Simulation summary

- triclinic Cl8 Cs1 Pb2 Ti1 [P-1]: HSE06 calculated E_gap 2.58 eV
- TiAuAl [F-43m]: HSE06 calculated E_gap 1.06 eV
- hexagonal As2 Cu1 K5 [P63/mmc]: HSE06 calculated E_gap 1.00 eV
- orthorhombic ordered Hg0.25Zn0.75Se [Pmn21]: HSE06 calculated E_gap 1.70 eV
- tetragonal Ca1 Ga1 La2 O1 [P4/mmm]: r2SCAN calculated E_gap 0.00 eV
- Ir2PdZn8 [Cmmm]: r2SCAN calculated E_gap 0.00 eV
- tetragonal barium tetrafluorostannate: HSE06 calculated E_gap 4.40 eV
- rhombohedral Ga1 La1 N1 [R-3m]: HSE06 calculated E_gap 0.00 eV
- tetragonal Ca5 La1 Sr4 [P4/mmm]: r2SCAN calculated E_gap 0.00 eV
- trigonal At3 Fr1 K2 [P-3m1]: HSE06 calculated E_gap 3.77 eV
- triclinic C9H11NO6S [P-1]: HSE06 calculated E_gap 3.07 eV
- tetragonal Ge1 Hf1 Zn2 [P4/mmm]: r2SCAN calculated E_gap 0.00 eV
- orthorhombic Cu1 I1 O2 Sr1 [Cmcm]: HSE06 calculated E_gap 0.96 eV
- triclinic C30H22Fe2N4O4 [P-1]: HSE06 calculated E_gap 4.74 eV
- hexagonal O9 S3 Sc2 [P63/m]: HSE06 calculated E_gap 5.11 eV
- Rh8Ir2Pt [C2/m]: r2SCAN calculated E_gap 0.00 eV
- monoclinic Cl6 K1 Rb2 Y1 [P21/c]: r2SCAN+rVV10 calculated E_gap 5.91 eV
- orthorhombic metaboric acid (H3B3O6): r2SCAN+rVV10 calculated E_gap 6.92 eV
- rhombohedral Br1 Ca1 S1 Tl1 [R3m]: HSE06 calculated E_gap 3.07 eV
- Ag8VS6 [Pmn21]: HSE06 calculated E_gap 1.03 eV
- orthorhombic Ir2 La2 Ni1 Sc1 Sn3 [Amm2]: r2SCAN calculated E_gap 0.00 eV
- cubic Cr2 Ge1 S4 [Fd-3m]: HSE06 calculated E_gap 0.11 eV
- monoclinic Ag1 Ga1 S1 Te1 [Cc]: GW (G0W0 from r2SCAN) calculated E_gap 1.70 eV
- orthorhombic Nb2 O10 Ti1 U1 [Fddd]: HSE06 calculated E_gap 4.12 eV